First-principles data

PET-OMat-S (machine-learned potential) predicts that a neutral C interstitial defect (C_i) in ThAl3 (space group No. 194) (supercell size: 24 atoms, chemical potential limit: Th-rich) has a defect formation energy of 0.9 eV.
MACE-MPA-0+D3(BJ) (machine-learned potential) gives a neutral O vacancy in Ca4PBiO (space group I4mm) (35-atom cell, from the pure elements) a defect formation energy of 6.9 eV.
r²SCAN gives a neutral In antisite on the Ga site (In_Ga) (site 1 of 2) in ordered In0.5Ga0.5As (space group No. 160) (relative to the pure elements, supercell of 32 atoms) (remark: doubtful: it includes the strain energy of another functional's geometry) a defect formation energy of -0.1 eV.
GGA-PBE gives a neutral Pd vacancy in PtPdTe4 (space group P21/c) (24-atom cell, from the pure elements) (remark: doubtful: it includes the strain energy of another functional's geometry) a defect formation energy of 0.4 eV.
MACE-MPA-0+D3(BJ) (machine-learned potential) gives a neutral N-site vacancy (V_N) (next to 1 Al, 1 Ga and 2 Sc) in ScGaAl2N4 (space group No. 6) ((010) biaxial strain ε = +3% ({11-20} in hexagonal indices), 32-atom cell, elemental reference states) a defect formation energy of 3.8 eV.
vdW-DF-C09 predicts that a neutral O-site vacancy (V_O) in spinel MgRh2O4 (relative to the pure elements, supercell of 28 atoms) (remark: doubtful: it includes the strain energy of another functional's geometry) has a defect formation energy of 3.5 eV.
PET-OMat-S (machine-learned potential) predicts that a neutral N vacancy (site 1 of 2) in Hf2NbN3 (space group Immm) (30-atom cell, from the pure elements) has a defect formation energy of 2.9 eV.
optB88-vdW gives a neutral Te-site vacancy (V_Te) (site 2 of 4) in ordered W0.25Mo0.75Te2 (space group No. 44) (relative to the pure elements, supercell of 24 atoms) (remark: doubtful: it includes the strain energy of another functional's geometry) a defect formation energy of 2.9 eV.
PET-OMat-S (machine-learned potential) predicts that a neutral Sn antisite on the Te site (Sn_Te) in Sn3Se2Te (space group No. 164) (relative to the pure elements, supercell of 24 atoms) has a defect formation energy of 1.5 eV.
r²SCAN predicts that a neutral Ge-site vacancy (V_Ge) in GeSi3C3Sn (space group No. 8) (relative to the pure elements, supercell of 32 atoms) has a defect formation energy of 1.9 eV.
MACE-MPA-0 (machine-learned potential) predicts that a neutral S antisite on the Os site (S_Os) in erlichmanite (osmium disulfide) (supercell size: 24 atoms, chemical potential limit: S-rich) has a defect formation energy of 2.9 eV.
PBE+D3(BJ) predicts that a neutral I vacancy (site 3 of 4) in PbI2 (space group P63mc) (36-atom cell, Pb-rich) has a defect formation energy of 1.3 eV.
PET-OMAD-S (machine-learned potential) gives a neutral Se-site vacancy (V_Se) in PtSSe (space group No. 11) (relative to the pure elements, supercell of 24 atoms) (remark: doubtful: it includes the strain energy of another functional's geometry) a defect formation energy of 2.1 eV.
PET-OMat-S (machine-learned potential) gives a neutral Sc-site vacancy (V_Sc) (site 2 of 2) in Y2ScAlN4 (space group No. 160) (relative to the pure elements, supercell of 48 atoms) a defect formation energy of 8.5 eV.
GGA-PBE gives a neutral O vacancy (next to 3 Cd and 3 Mg) in MgCd2O3 (space group P-3m1) (24-atom cell, from the pure elements) a defect formation energy of 3.7 eV.
optB86b-vdW predicts that a neutral N interstitial defect (N_i) in face-centered cubic platinum (relative to the pure elements, supercell of 27 atoms) (remark: doubtful: it includes the strain energy of another functional's geometry) has a defect formation energy of 2.4 eV.
GGA-PBE predicts that a neutral C interstitial in NbMoN2 (space group P-6m2) (36-atom cell, from the pure elements) has a defect formation energy of 3.6 eV.
PET-OMat-S (machine-learned potential) predicts that a neutral Na self-interstitial (Na_i) in Na2MnCoAs2 (space group No. 115) (relative to the pure elements, supercell of 24 atoms) has a defect formation energy of 1.6 eV.
GGA-PBE gives a neutral N-site vacancy (V_N) (site 3 of 4) in GaY3N4 (space group No. 156) (relative to the pure elements, supercell of 32 atoms) a defect formation energy of 1.3 eV.
PET-OMAD-S (machine-learned potential) predicts that a neutral Ti antisite on the Zr site (Ti_Zr) in ordered Zr0.5Ti0.5N (space group No. 166) (relative to the pure elements, supercell of 28 atoms) has a defect formation energy of 0.1 eV.
LDA predicts that a neutral Li interstitial defect (Li_i) in tungsten(VI) oxide (space group No. 221) (supercell size: 32 atoms, chemical potential limit: W-rich) (remark: doubtful: it includes the strain energy of another functional's geometry) has a defect formation energy of -3.5 eV.
LDA gives a neutral Li interstitial defect (Li_i) in ScInSiGeO7 (space group No. 1) (relative to the pure elements, supercell of 33 atoms) (remark: doubtful: it includes the strain energy of another functional's geometry) a defect formation energy of -1.0 eV.
LDA predicts that a neutral Te-site vacancy (V_Te) in zirconium ditelluride (space group No. 164) (supercell size: 27 atoms, chemical potential limit: Zr-rich) (remark: doubtful: it includes the strain energy of another functional's geometry) has a defect formation energy of 1.3 eV.
LDA predicts that a neutral Te-on-Ag antisite in KAgTe (space group P4/nmm) (24-atom cell, from the pure elements) (remark: doubtful: it includes the strain energy of another functional's geometry) has a defect formation energy of 1.4 eV.
LDA gives a neutral Zr vacancy in ZrSe3 (space group P21/m) (32-atom cell, Se-rich) (remark: doubtful: it includes the strain energy of another functional's geometry) a defect formation energy of 2.3 eV.
r2SCAN+D3(BJ) gives a neutral Cu antisite on the Si site (Cu_Si) in ThCu2Si2 (space group No. 139) (relative to the pure elements, supercell of 25 atoms) a defect formation energy of 0.8 eV.
vdW-DF-cx predicts that a neutral Li interstitial defect (Li_i) in TiSn2Se6 (space group No. 164) (relative to the pure elements, supercell of 36 atoms) (remark: doubtful: it includes the strain energy of another functional's geometry) has a defect formation energy of -1.7 eV.
PET-MAD-S 1.6 (machine-learned potential) gives a neutral Sn vacancy (next to 1 Ge and 3 Si) in Sn2GeSi (space group P3m1) (under -0.75% of biaxial strain in the (0001) plane, 36-atom cell, from the pure elements) a defect formation energy of 2.2 eV.
r²SCAN gives a neutral Ga antisite on the As site (Ga_As) (site 2 of 2) in Al3Ga3As4Bi2 (space group No. 8) (relative to the pure elements, supercell of 48 atoms) (remark: doubtful) a defect formation energy of 2.2 eV.
PET-MAD-S 1.6 (machine-learned potential) gives a neutral single vacancy (V_Ge) (site 1 of 2) in 4H-germanium (space group No. 194) (relative to the pure elements, supercell of 32 atoms) a defect formation energy of 2.5 eV.
vdW-DF-cx predicts that a neutral Sb-on-Te antisite (site 4 of 6) in BiSb3Te6 (space group P1) (30-atom cell, from the pure elements) (remark: doubtful: it includes the strain energy of another functional's geometry) has a defect formation energy of 0.5 eV.
PET-OMat-S (machine-learned potential) gives a neutral P interstitial in InAlPAs (space group R3m) (under -1.5% of biaxial strain in the (0001) plane (on the ordered crystal's own axes), 28-atom cell, from the pure elements) a defect formation energy of 2.2 eV.